DFT results

Crystal  Symmetry  Theory  Result
Ni3Co3Mg2C2  P-4m2  PET-OMat-S (machine-learned potential)  shear modulus (VRH average) 80.34 GPa; Young's modulus E in the Hill approximation 210.2 GPa; C11 342.4 GPa; C12 103.8 GPa; C13 103.2 GPa; C33 337.0 GPa
PbSiGe2  P3m1  MACE-MPA-0 (machine-learned potential)  shear modulus (VRH average) 19.21 GPa; Young's modulus E in the Hill approximation 51.25 GPa; C11 79.32 GPa; C12 37.33 GPa; C13 35.56 GPa; C33 88.15 GPa
SnGeSi14  P-42m  PET-OMat-S (machine-learned potential)  shear modulus (VRH average) 55.61 GPa; Young's modulus E in the Hill approximation 135.6 GPa; C11 136.0 GPa; C12 52.67 GPa; C13 52.59 GPa; C33 136.9 GPa
Co5Fe3B4  Amm2  PET-OMat-S (machine-learned potential)  shear modulus (VRH average) 123.1 GPa; Young's modulus E in the Hill approximation 315.8 GPa